Calculated properties

* Ca6AuSiN2 (Fm-3m), on the lattice of Ca6SiGeN2: r2SCAN meta-GGA mean distance to the closest neighbouring atom 2.592 Å, mean distance between the gold site and the 12 closest atoms 3.385 Å
* marcasite-type RuP2 (Pnnm, #58): AM05 formation enthalpy -0.69 eV/atom